First-principles data

When intermetallic InSn (No. 194) is calculated with HSE06, the heat of formation is 0.14 eV/atom.
When Cu2AlGaI8 (C2) is calculated with LDA (remark: doubtful: it includes the strain energy of another functional's geometry), the heat of formation is -0.72 eV/atom.
When intermetallic Sc2HfIr2 (No. 164) is calculated with SCAN, the heat of formation is -1.04 eV/atom.
We ran r²SCAN+D3(BJ) on boron monoselenide (No. 166) and found that its heat of formation is -0.22 eV/atom.
When magnesium copper tin germanide (Mg4Cu2SnGe) (No. 187) is calculated with LAK (remark: doubtful: it includes the strain energy of another functional's geometry), the heat of formation is 0.05 eV/atom.
When intermetallic Ca2Co3Pt (No. 166) is calculated with r2SCAN, the heat of formation is -0.21 eV/atom.
We ran r²SCAN+rVV10 on Co1 Ir3 Sb4 Te4 (No. 146) and found that its heat of formation is -0.40 eV/atom.
We ran PBEsol on intermetallic Ba4LiZn (No. 123) and found that its heat of formation is -0.04 eV/atom.
We ran HSE06 on yttrium indium aluminum sulfide (Y2InAlS6) (No. 146) and found that its heat of formation is -1.54 eV/atom.
When Ag2 Ge1 S4 Si1 (No. 42) is calculated with PET-OMat-S (machine-learned potential), the heat of formation is -0.33 eV/atom.
When scandium indium oxide (Sc3InO6) (No. 164) is calculated with LDA (remark: doubtful: it includes the strain energy of another functional's geometry), the heat of formation is -3.30 eV/atom.
We ran HSE06 on C1 Ge6 Si1 (No. 156) (remark: doubtful: it includes the strain energy of another functional's geometry) and found that its heat of formation is 0.34 eV/atom.
We ran HSE06 on bismuth tantalate (No. 141) and found that its heat of formation is -2.13 eV/atom.
When zinc cadmium oxide (Zn2CdO3) (No. 71) is calculated with MACE-MPA-0 (machine-learned potential), the heat of formation is -1.30 eV/atom.
We ran r²SCAN+SOC on calcium silver silicide (Ca2AgSi) (No. 225) and found that its heat of formation is -0.39 eV/atom.
We ran rMS-RPBEl on NbSe (P63/mmc) and found that its heat of formation is -0.51 eV/atom.